compound	space group	case	theory	result
O12Sc6W	R-3, rhombohedral	keeping the Ti6WO12 lattice	r2SCAN	lowest zone-centre optic mode frequency (negative when imaginary) 146.8 cm^-1
Cd3HgSe2Te2	Cmm2, orthorhombic	-	PBEsol	lowest zone-centre optic mode frequency (negative when imaginary) 21.14 cm^-1; κl,avg (300 K) 1.607 W/mK; average lattice thermal conductivity of the isotopically pure crystal at 300 K 1.616 W/mK
inverse Heusler CoFe2Ge	-	-	PBEsol	lowest zone-centre optic mode frequency (negative when imaginary) 217.8 cm^-1
Co2RuV	P4/mmm, tetragonal	-	MACE-MPA-0 (machine-learned potential)	lowest zone-centre optic mode frequency (negative when imaginary) 157.2 cm^-1
hcp aluminum	P63/mmc, hexagonal	+3.6% shear, axes [1-100] and [0001]	EAM (force field)	lowest zone-centre optic mode frequency (negative when imaginary) 116.8 cm^-1
Ba2GeTe2F2	P-4m2	-	r2SCAN	lowest zone-centre optic mode frequency (negative when imaginary) 32.94 cm^-1
MoGeO2	C2/m	-	LDA	lowest zone-centre optic mode frequency (negative when imaginary) 80.59 cm^-1
orthorhombic CuO2Sr	-	pressurized to 5 GPa	PET-MAD-S 1.6 (machine-learned potential)	lowest zone-centre optic mode frequency (negative when imaginary) 74.40 cm^-1
Ag2GaLuSe4	I-4, tetragonal	-	PBE0	lowest zone-centre optic mode frequency (negative when imaginary) 27.62 cm^-1
Zn4GaAl	Pmmm	-	PET-OMat-S (machine-learned potential)	lowest zone-centre optic mode frequency (negative when imaginary) 51.80 cm^-1
Hf2S3Te	P3m1, trigonal	-	rev-vdW-DF2	lowest zone-centre optic mode frequency (negative when imaginary) 18.87 cm^-1
AuSi	Pnma	-	r2SCAN	lowest zone-centre optic mode frequency (negative when imaginary) 46.08 cm^-1
F6RaRb	Pm-3, cubic	+2% [001] uniaxial strain	PBEsol	lowest zone-centre optic mode frequency (negative when imaginary) 64.89 cm^-1
NbO4Tl3	Imm2, orthorhombic	pressurized to 6 GPa	PBEsol	lowest zone-centre optic mode frequency (negative when imaginary) 23.89 cm^-1; mean high-frequency relative permittivity 6.637; n∞ (orientational average) 2.576
O4WY	Cmmm, orthorhombic	(001) plane strained biaxially by -3%, remaining dimensions unchanged	PBEsol	lowest zone-centre optic mode frequency (negative when imaginary) -79.60 cm^-1
BeTe	P42/mnm	-	r2SCAN	lowest zone-centre optic mode frequency (negative when imaginary) 23.92 cm^-1; κl,avg (300 K) 26.97 W/mK; lattice thermal conductivity κ⊥ (normal to c) at 300 K 21.25 W/mK; c-axis lattice thermal conductivity at 300 K 38.41 W/mK; average lattice thermal conductivity of the isotopically pure crystal at 300 K 32.90 W/mK